When P_Se (site 7 of 8) in monoclinic MoTa3Se8 (Cm) (12.5% P) is calculated with DFT-LDA, the density of states within about 0.4 eV of the Fermi level is 0.576 states/eV per atom. We ran r2SCAN+rVV10 on SnPS3 (R-3) and found that its lattice constant a is 6.582 Å and its lattice constant c is 19.16 Å. We ran GGA-PBE on tetragonal NiTiSi (P4/nmm) and found that its lowest optical phonon at the zone centre (negative if imaginary) is 166.9 cm⁻¹. When P_Co^× (site 2 of 2) in orthorhombic Ni3Co3P4 (Pmm2) (30-atom cell, from the pure elements) is calculated with r²SCAN, the formation energy is 2.85 eV. When tetragonal Hf2GeSiO8 (I-4m2) is calculated with HSE, the calculated widest gap near the Fermi level is 6.784 eV and the calculated gap between filled and empty levels is 6.784 eV. When tetragonal Zr3HfO8 (I-42m) is calculated with GGA-PBEsol, the calculated widest gap near the Fermi level is 4.094 eV and the calculated gap between filled and empty levels is 4.094 eV. We ran r2SCAN+rVV10 on cubic Ru3Sb (Pm-3m) and found that its density of states within about 0.4 eV of the Fermi level is 1.528 states/eV per atom. We ran GGA-PBE on the (001) surface of TiN (6.3 Å film) and found that its calculated band gap is 0.00 eV. In the lab, bulk TiN (rock-salt (B1), Fm-3m) shows a band gap of 0 eV (a metal, no gap). When the (001) surface of rocksalt YN (Fm-3m) (14.6 Å film) is calculated with BLYP, the ionization potential is 2.62 eV. When tetragonal Ta5As4 (I4/m) is calculated with GGA-PBEsol, the formation energy is -0.56 eV per atom. We ran GGA-PBEsol on Sn substituting for Sb (site 3 of 3) in In4Al2As3Sb3 (P3m1) (1 in 9) and found that its substitution energy is 0.92 eV. We ran PET-OMat-S (machine-learned potential) on cubic NiFe3O4 (Pm-3m) and found that its volume is 10.3 Å³ per atom. When V_Sn^× in tetragonal PbSnSeTe (P4/nmm) (32-atom cell, from the pure elements) is calculated with MACE-MPA-0 (machine-learned potential) (remark: doubtful: it includes the strain energy of another functional's geometry), the formation energy is 0.58 eV. We ran GGA-PBE on the (010) surface of orthorhombic Ni2GeSi (Pmc21) (17.2 Å film) and found that its surface energy is 1.90 J/m². When the (11-20) surface of trigonal AlGaB2N4 (P3m1) (7.2 Å film) is calculated with GGA-PBEsol, the mean distance to the nearest neighbour is 1.598 Å, the distance between the film's outermost nuclei is 6.070 Å and the shortest distance between two atoms is 1.431 Å. When rocksalt InAs (Fm-3m) is calculated with PET-OMat-S (machine-learned potential), the formation energy is -0.03 eV per atom. In experiments on InAs (F-43m), the formation enthalpy is -58.6 kJ/mol (298 K).